Computed values

| Formula | Case | Theory | Remark | Result |
|---|---|---|---|---|
| H-covered InN(0001)-2×2 with N adatoms | reaction CH3(g) + H* → CH4(g) (abstraction by a radical) at a surface N adatom, 1.30 nm² cell | transition-state theory on RPBE//r2SCAN+rVV10 | r2SCAN+rVV10 missed its lab check on barriers; a higher saddle may lie on the way; an electron probably moves on adsorption; the barrier may be largely the molecule's release from another site; the surface has already gained unpaired spins | log10 of the rate constant in s⁻¹ from the adsorbed state at 400 °C 8.4; log10 of the rate constant in s⁻¹ from the adsorbed state at 550 °C 9.3; log10 of the rate constant in s⁻¹ from the adsorbed state at 700 °C 10.0 |
| bare WC(0001), ending in W | etch step CH3Cl(g) → CH3 (on 3 W) + Cl (on 3 W) (CH3Cl breaking its C-Cl bond), 0.88 nm² cell | transition-state theory on rev-vdW-DF2//r2SCAN+rVV10 | not checked against measurements | log10 of the rate constant (s⁻¹) from the adsorbed state at 25 °C 10.4; log10 of the rate constant (s⁻¹) from the adsorbed state at 250 °C 11.6 |
| α-cristobalite SiO2(101) with 4.9 single silanols per nm² | reaction O-Sn(NMe2)2(OH)* + H2O → O-Sn(NMe2)(OH)2* + HNMe2 (co-reactant's ligand exchange; following O-H* + Sn(NMe2)4 → O-Sn(NMe2)3* + HNMe2 and then O-Sn(NMe2)3* + H2O → O-Sn(NMe2)2(OH)* + HNMe2; the grafted Sn is bonded to one O of the surface), 1.63 nm² cell | transition-state theory on rev-vdW-DF2//r2SCAN+rVV10 | r2SCAN+rVV10 missed its lab check on barriers; the products lie above the transition state | log10 of the rate constant (s⁻¹) for reaction from the adsorbed state at 400 °C 9.7 |
| hydroxylated hexagonal-phase La2O3 (0001) (OH coverage = 10.0 nm⁻²) | reaction O-Ta(NtBu)(NEt2)2* + H2O → O-Ta(NtBu)(NEt2)(OH)* + HNEt2 (co-reactant's ligand exchange; following O-H* + Ta(NtBu)(NEt2)3 → O-Ta(NtBu)(NEt2)2* + HNEt2; the grafted Ta is bonded to one O and one OH of the surface), surface cell area 1.20 nm² | transition-state theory on HSE06-D3(BJ)//r2SCAN+rVV10 | r2SCAN+rVV10 missed its lab check on barriers; the barrier may be largely the molecule's release from another site; the products lie above the transition state | log10 of the rate constant in s⁻¹ from the adsorbed state at 100 °C 9.2; log10 of the rate constant in s⁻¹ from the adsorbed state at 200 °C 10.0; log10 of the rate constant in s⁻¹ from the adsorbed state at 300 °C 10.5; log10 of the rate constant in s⁻¹ from the adsorbed state at 400 °C 10.9 |